When SnGe3O8 (P2) is calculated with DFT (PBEsol), the effective mass of electrons is 0.20 m₀.